Relaxed structures from a DFT study of C on Si's site at the threading edge (a-type) dislocation in SiC (P63mc)

They can include metastable forms and reference structures, such as a clean host or a free molecule. Learned potentials proposed many of the starting structures, and made any amorphous part.

The defect in the perfect supercell (C241Si239, charge -1, net moment 0.6 μB), relaxed in r2SCAN:
480
Lattice="15.3883 -15.992 0 15.3883 15.992 0 0 0 10.0766" pbc="T T T"
Si 13.85 -13.326 0
Si 15.391 -10.668 -0.001
Si 18.464 -10.668 -0.001
Si 7.694 -7.993 -0.001
Si 10.772 -7.996 -0.001
Si 13.852 -8 -0.001
Si 16.928 -8.001 0
Si 20.004 -8 -0.001
Si 9.232 -5.328 -0.001
Si 12.311 -5.332 0
Si 15.389 -5.333 0
Si 18.466 -5.333 0
Si 21.544 -5.332 -0.001
Si 24.623 -5.328 -0.001
Si 7.69 -2.662 0
Si 10.77 -2.665 0
Si 13.849 -2.666 0
Si 16.928 -2.667 0
Si 20.006 -2.666 0
Si 23.085 -2.665 0
Si 26.165 -2.662 0
Si 12.308 0 -0.001
Si 15.388 0 -0.001
Si 18.467 0 -0.001
Si 21.547 0 -0.001
Si 4.617 2.666 0
Si 10.771 2.666 -0.001
Si 13.849 2.666 -0.001
Si 16.928 2.666 -0.001
Si 20.006 2.666 -0.001
Si 23.085 2.666 -0.001
Si 7.695 7.996 -0.001
Si 16.928 13.329 0
C 16.928 -13.346 1.849
C 0.018 0.011 1.849
C 3.061 0.011 1.849
C 13.851 -13.326 1.886
C 12.311 -10.662 1.887
C 15.392 -10.67 1.89
C 18.463 -10.67 1.889
C 7.693 -7.993 1.888
C 10.772 -7.995 1.888
C 13.852 -8.001 1.888
C 16.928 -8.001 1.889
C 20.004 -8.001 1.888
C 6.152 -5.325 1.888
C 9.231 -5.329 1.888
C 12.311 -5.333 1.888
C 15.389 -5.334 1.889
C 18.466 -5.334 1.889
C 21.544 -5.333 1.888
C 24.624 -5.329 1.888
C 4.611 -2.657 1.889
C 7.69 -2.662 1.889
C 10.77 -2.665 1.889
C 13.849 -2.667 1.888
C 16.928 -2.667 1.889
C 20.007 -2.667 1.888
C 23.086 -2.665 1.888
C 26.166 -2.662 1.889
C 6.146 0.002 1.889
C 9.228 0.001 1.888
C 12.308 -0.001 1.888
C 15.388 -0.001 1.888
C 18.467 -0.001 1.888
C 21.547 -0.001 1.888
C 24.627 0.001 1.888
C 27.709 0.002 1.889
C 4.617 2.666 1.886
C 7.694 2.666 1.887
C 10.771 2.666 1.888
C 13.85 2.665 1.888
C 16.928 2.665 1.888
C 20.006 2.665 1.888
C 23.084 2.666 1.888
C 26.162 2.666 1.887
C 6.156 5.33 1.887
C 9.234 5.332 1.887
C 12.311 5.332 1.887
C 15.389 5.331 1.887
C 18.466 5.331 1.887
C 21.544 5.332 1.887
C 24.621 5.332 1.887
C 7.696 7.997 1.888
C 10.774 7.999 1.888
C 13.851 7.998 1.887
C 16.928 7.998 1.887
C 20.005 7.998 1.887
C 12.315 10.667 1.888
C 15.39 10.664 1.887
C 18.465 10.664 1.887
C 13.856 13.335 1.889
C 16.928 13.329 1.886
Si 15.393 -14.217 2.502
Si 13.849 -11.552 2.518
Si 16.927 -11.574 2.513
Si 9.232 -8.883 2.518
Si 12.31 -8.886 2.518
Si 15.39 -8.892 2.52
Si 18.464 -8.892 2.52
Si 21.544 -8.886 2.518
Si 7.691 -6.216 2.519
Si 10.77 -6.219 2.519
Si 13.849 -6.224 2.519
Si 16.927 -6.224 2.52
Si 20.005 -6.224 2.519
Si 23.085 -6.219 2.519
Si 9.229 -3.551 2.519
Si 12.309 -3.555 2.519
Si 15.388 -3.556 2.519
Si 18.467 -3.556 2.519
Si 21.546 -3.555 2.519
Si 24.626 -3.552 2.519
Si 6.149 -3.547 2.519
Si 1.539 -0.882 2.502
Si 4.596 -0.876 2.513
Si 7.686 -0.886 2.52
Si 10.768 -0.889 2.519
Si 13.848 -0.89 2.519
Si 16.927 -0.891 2.519
Si 20.007 -0.89 2.519
Si 23.087 -0.889 2.519
Si 26.168 -0.886 2.52
Si 29.259 -0.876 2.513
Si 3.073 1.775 2.502
Si 6.154 1.779 2.517
Si 9.231 1.778 2.518
Si 12.31 1.777 2.518
Si 15.388 1.776 2.518
Si 18.467 1.776 2.518
Si 21.545 1.777 2.518
Si 24.623 1.778 2.518
Si 27.701 1.779 2.517
Si 4.617 4.44 2.518
Si 7.694 4.442 2.518
Si 10.772 4.442 2.518
Si 13.849 4.442 2.518
Si 16.927 4.442 2.518
Si 20.005 4.442 2.518
Si 23.082 4.442 2.518
Si 26.16 4.442 2.518
Si 9.235 7.109 2.518
Si 12.312 7.109 2.518
Si 15.389 7.109 2.518
Si 18.466 7.109 2.518
Si 21.543 7.109 2.518
Si 10.775 9.776 2.519
Si 13.851 9.775 2.518
Si 16.927 9.774 2.518
Si 20.003 9.775 2.518
Si 12.317 12.445 2.519
Si 15.391 12.441 2.517
Si 18.464 12.441 2.517
C 15.389 -14.217 4.399
C 13.847 -11.553 4.411
C 16.926 -11.585 4.427
C 9.229 -8.884 4.413
C 12.308 -8.887 4.413
C 15.389 -8.898 4.415
C 18.462 -8.898 4.415
C 21.543 -8.888 4.413
C 7.688 -6.216 4.414
C 10.767 -6.22 4.414
C 13.848 -6.226 4.415
C 16.926 -6.227 4.415
C 20.003 -6.226 4.415
C 23.084 -6.22 4.414
C 9.225 -3.552 4.414
C 12.306 -3.557 4.414
C 15.386 -3.559 4.414
C 18.465 -3.559 4.414
C 21.545 -3.557 4.414
C 24.626 -3.552 4.414
C 6.144 -3.546 4.415
C 1.538 -0.887 4.399
C 4.586 -0.872 4.427
C 7.68 -0.886 4.415
C 10.764 -0.889 4.414
C 13.846 -0.891 4.414
C 16.926 -0.892 4.414
C 20.006 -0.891 4.414
C 23.087 -0.889 4.414
C 26.171 -0.886 4.415
C 29.266 -0.872 4.427
C 3.075 1.775 4.399
C 6.152 1.778 4.411
C 9.229 1.776 4.413
C 12.308 1.775 4.413
C 15.386 1.774 4.413
C 18.465 1.774 4.413
C 21.544 1.775 4.413
C 24.622 1.776 4.413
C 27.7 1.778 4.411
C 4.616 4.438 4.411
C 7.693 4.442 4.413
C 10.771 4.441 4.413
C 13.848 4.441 4.413
C 16.926 4.441 4.413
C 20.003 4.441 4.413
C 23.081 4.441 4.413
C 26.158 4.441 4.413
C 9.234 7.108 4.413
C 12.31 7.107 4.413
C 15.387 7.107 4.413
C 18.464 7.107 4.413
C 21.541 7.107 4.413
C 10.775 9.776 4.414
C 13.85 9.774 4.413
C 16.926 9.773 4.412
C 20.001 9.774 4.413
C 12.319 12.446 4.415
C 15.39 12.439 4.411
C 18.462 12.439 4.411
Si 13.851 -13.329 5.031
Si 12.31 -10.664 5.037
Si 15.391 -10.679 5.038
Si 18.461 -10.679 5.038
Si 7.69 -7.994 5.037
Si 10.769 -7.997 5.037
Si 13.85 -8.005 5.038
Si 16.926 -8.006 5.039
Si 20.002 -8.005 5.038
Si 6.148 -5.324 5.037
Si 9.228 -5.329 5.038
Si 12.309 -5.335 5.038
Si 15.387 -5.337 5.038
Si 18.465 -5.337 5.038
Si 21.543 -5.335 5.038
Si 24.624 -5.329 5.038
Si 4.602 -2.654 5.038
Si 7.685 -2.662 5.039
Si 10.766 -2.667 5.038
Si 13.847 -2.669 5.038
Si 16.926 -2.67 5.038
Si 20.005 -2.669 5.038
Si 23.085 -2.667 5.038
Si 26.167 -2.662 5.038
Si 6.138 0.004 5.038
Si 9.223 0 5.037
Si 12.306 -0.002 5.037
Si 15.386 -0.003 5.037
Si 18.466 -0.003 5.037
Si 21.547 -0.002 5.037
Si 24.629 0 5.037
Si 27.715 0.004 5.038
Si 4.612 2.663 5.031
Si 7.691 2.665 5.036
Si 10.769 2.664 5.037
Si 13.847 2.663 5.037
Si 16.926 2.663 5.037
Si 20.004 2.663 5.037
Si 23.083 2.664 5.037
Si 26.161 2.665 5.036
Si 6.154 5.328 5.037
Si 9.233 5.331 5.037
Si 12.31 5.33 5.037
Si 15.387 5.33 5.037
Si 18.465 5.33 5.037
Si 21.542 5.33 5.037
Si 24.62 5.331 5.037
Si 7.694 7.995 5.037
Si 10.773 7.998 5.037
Si 13.849 7.997 5.037
Si 16.926 7.996 5.037
Si 20.002 7.997 5.037
Si 12.316 10.668 5.037
Si 15.389 10.663 5.036
Si 18.463 10.663 5.036
Si 13.861 13.338 5.037
Si 16.926 13.33 5.031
Si 16.926 -13.372 5.062
Si 0.037 0.022 5.062
Si 3.038 0.022 5.062
C 13.849 -13.326 6.919
C 12.313 -10.665 6.925
C 15.405 -10.702 6.926
C 18.45 -10.702 6.926
C 7.691 -7.991 6.926
C 10.771 -7.997 6.926
C 13.855 -8.011 6.927
C 16.927 -8.01 6.927
C 19.999 -8.011 6.927
C 6.146 -5.317 6.926
C 9.229 -5.328 6.926
C 12.311 -5.336 6.927
C 15.389 -5.337 6.927
C 18.466 -5.338 6.927
C 21.544 -5.336 6.927
C 24.626 -5.328 6.926
C 7.682 -2.659 6.927
C 10.767 -2.666 6.927
C 13.848 -2.668 6.927
C 16.927 -2.669 6.927
C 20.007 -2.668 6.927
C 23.087 -2.666 6.927
C 26.172 -2.659 6.927
C 4.59 -2.63 6.925
C 6.112 0.006 6.925
C 9.217 0.001 6.926
C 12.305 -0.001 6.926
C 15.387 -0.002 6.926
C 18.468 -0.002 6.926
C 21.55 -0.001 6.926
C 24.638 0.001 6.926
C 27.743 0.006 6.925
C 4.616 2.665 6.919
C 7.69 2.665 6.925
C 10.769 2.665 6.926
C 13.848 2.665 6.926
C 16.927 2.665 6.926
C 20.006 2.665 6.926
C 23.085 2.665 6.926
C 26.164 2.665 6.925
C 6.154 5.327 6.925
C 9.233 5.331 6.926
C 12.311 5.331 6.926
C 15.389 5.331 6.926
C 18.467 5.331 6.926
C 21.544 5.331 6.926
C 24.622 5.331 6.926
C 7.695 7.995 6.926
C 10.775 8.001 6.926
C 13.85 7.999 6.925
C 16.927 7.999 6.925
C 20.004 7.999 6.925
C 12.321 10.675 6.926
C 15.391 10.666 6.925
C 18.465 10.666 6.925
C 16.927 13.328 6.919
C 13.876 13.362 6.925
C 16.927 -13.525 6.987
C 0.172 0.099 6.987
C 2.906 0.099 6.987
C 1.539 0.889 7.542
Si 15.402 -12.494 7.562
Si 18.453 -12.494 7.562
Si 12.314 -12.439 7.556
Si 10.774 -9.774 7.557
Si 13.859 -9.794 7.557
Si 16.927 -9.792 7.557
Si 19.995 -9.794 7.557
Si 9.232 -7.105 7.557
Si 12.314 -7.115 7.558
Si 15.39 -7.116 7.558
Si 18.464 -7.116 7.558
Si 21.541 -7.115 7.557
Si 4.604 -4.423 7.557
Si 7.689 -4.437 7.557
Si 10.771 -4.444 7.557
Si 13.85 -4.446 7.558
Si 16.927 -4.447 7.558
Si 20.005 -4.447 7.558
Si 23.084 -4.444 7.557
Si 26.166 -4.437 7.557
Si 6.139 -1.767 7.557
Si 9.225 -1.776 7.558
Si 12.307 -1.778 7.558
Si 15.388 -1.779 7.558
Si 18.467 -1.779 7.558
Si 21.547 -1.778 7.558
Si 24.629 -1.776 7.558
Si 27.715 -1.767 7.557
Si 3.036 -1.736 7.561
Si 4.561 0.905 7.561
Si 7.671 0.89 7.557
Si 10.763 0.888 7.557
Si 13.847 0.887 7.557
Si 16.928 0.887 7.557
Si 20.008 0.887 7.557
Si 23.092 0.888 7.557
Si 26.183 0.89 7.557
Si 29.294 0.905 7.561
Si 6.152 3.552 7.556
Si 9.23 3.554 7.557
Si 12.309 3.554 7.557
Si 15.388 3.554 7.557
Si 18.467 3.554 7.557
Si 21.545 3.554 7.557
Si 24.624 3.554 7.557
Si 7.693 6.218 7.557
Si 10.773 6.222 7.556
Si 13.85 6.221 7.556
Si 16.928 6.221 7.556
Si 20.005 6.221 7.557
Si 23.082 6.222 7.556
Si 9.234 8.887 7.557
Si 12.315 8.893 7.557
Si 15.389 8.889 7.556
Si 18.466 8.889 7.556
Si 21.54 8.893 7.557
Si 13.863 11.57 7.557
Si 16.928 11.555 7.555
Si 15.431 14.256 7.561
C 1.539 0.889 9.245
C 15.385 -12.441 9.448
C 18.47 -12.441 9.448
C 3.073 -1.776 9.448
C 4.615 0.895 9.448
C 29.24 0.895 9.448
C 16.928 11.554 9.45
C 15.394 14.216 9.448
C 12.313 -12.438 9.45
C 10.773 -9.772 9.451
C 13.854 -9.778 9.452
C 16.928 -9.778 9.452
C 20.002 -9.778 9.452
C 9.233 -7.105 9.452
C 12.313 -7.11 9.452
C 15.39 -7.111 9.452
C 18.466 -7.111 9.452
C 21.543 -7.11 9.452
C 4.614 -4.434 9.451
C 7.692 -4.438 9.452
C 10.772 -4.442 9.452
C 13.85 -4.444 9.452
C 16.928 -4.444 9.452
C 20.005 -4.444 9.452
C 23.083 -4.442 9.452
C 26.163 -4.438 9.452
C 6.151 -1.772 9.452
C 9.23 -1.776 9.452
C 12.31 -1.777 9.452
C 15.388 -1.778 9.452
C 18.467 -1.778 9.452
C 21.546 -1.777 9.452
C 24.625 -1.776 9.452
C 27.705 -1.772 9.452
C 7.688 0.889 9.451
C 10.768 0.889 9.452
C 13.848 0.889 9.452
C 16.928 0.888 9.452
C 20.007 0.889 9.452
C 23.087 0.889 9.452
C 26.167 0.889 9.451
C 6.154 3.554 9.45
C 9.232 3.555 9.451
C 12.31 3.555 9.451
C 15.389 3.555 9.452
C 18.467 3.555 9.452
C 21.545 3.555 9.451
C 24.624 3.555 9.451
C 7.693 6.22 9.451
C 10.772 6.222 9.451
C 13.85 6.222 9.451
C 16.928 6.221 9.451
C 20.005 6.222 9.451
C 23.083 6.222 9.451
C 9.234 8.887 9.452
C 12.313 8.89 9.451
C 15.389 8.888 9.451
C 18.466 8.888 9.451
C 21.543 8.89 9.451
C 13.853 11.558 9.451
Si 16.928 -13.345 10.018
Si 0.017 0.011 10.018
Si 3.061 0.011 10.018
Si 12.312 -10.662 10.075
Si 6.153 -5.325 10.075
Si 4.612 -2.658 10.075
Si 6.148 0.003 10.075
Si 9.228 0.001 10.075
Si 24.627 0.001 10.075
Si 27.707 0.003 10.075
Si 7.692 2.666 10.075
Si 26.163 2.666 10.075
Si 6.155 5.33 10.075
Si 9.233 5.332 10.075
Si 12.311 5.333 10.075
Si 15.389 5.332 10.075
Si 18.466 5.332 10.075
Si 21.544 5.333 10.075
Si 24.622 5.332 10.075
Si 10.774 7.999 10.075
Si 13.851 7.999 10.075
Si 16.928 7.999 10.075
Si 20.005 7.999 10.075
Si 12.314 10.667 10.075
Si 15.39 10.666 10.075
Si 18.465 10.666 10.075
Si 13.856 13.334 10.075
